compound  symmetry  system  functional  result
Sc3MgC4  Immm  (101) surface  r2SCAN  WF 3.1 eV
CeNd2Os2 intermetallic  Immm  -  PBEsol  V/N 23 Å3/atom